| Crystal | Symmetry | System | Method | Remark | Result | expt. |
|---|---|---|---|---|---|---|
| SnSiGe2 | Fmm2 | +4.5% biaxial strain in the (010) plane, other dimensions held | r2SCAN | - | nearest-neighbor distance averaged over all atoms 2.529 Å; distance from silicon to the closest atom in its first coordination shell 2.485 Å; longest Si–X distance (X = first-shell neighbor) 2.663 Å | - |
| Al2B3N5 | R3m | at 5 GPa | PBEsol | without LO-TO splitting | highest-frequency Γ mode without LO–TO splitting 1224 cm^-1 | - |
| Mg2Zn2Se3Te | C2 | on the lattice of Cd2Zn2Se3Te | r2SCAN | without LO-TO splitting | highest-frequency Γ mode without LO–TO splitting 274 cm^-1 | - |
| Zr3Sb2 | R-3m | - | LDA | - | calculated Eg 0.00 eV | Zr3Sb2 (phase not stated): band gap = 0 eV (a metal, no gap) |
| Nb2IrRh | P4/mmm | - | PBEsol | - | formation energy from the elements -0.48 eV/atom | - |
| NaCl-type strontia | - | -2.4% uniaxial strain along [111], other dimensions held | PBEsol | - | lowest zone-center optical phonon frequency (negative if imaginary) 218.4 cm^-1; ε∞ (isotropic average) 3.901; mean long-wavelength refractive index 1.975; optical anisotropy Δn (ne − no) -0.009 | unstrained SrO (Fm-3m): electronic permittivity = 3.3 (square of refractive index); unstrained SrO (rock-salt, Fm-3m): refractive index = 1.88 (at 535 nm) |
| Si2C3 | C2/m | - | r2SCAN | - | V/N 10.0 Å³/atom | - |
| Cs3H2F | Immm | - | HSE06 | - | calculated direct band gap 3.827 eV | - |
| PtPd3 | I4/mmm | - | PBEsol | - | V/N 14.6 Å³/atom | - |
| MgCdHgS3 | Cm | - | PBEsol | - | V/N 24.2 Å³/atom | - |
| SnGeTe4 | P-42c | - | optB88-vdW | - | calculated Eg 0.00 eV | - |
| BiSbTe5 | Cm | - | rVV10 | - | V/N 37.3 Å³/atom | - |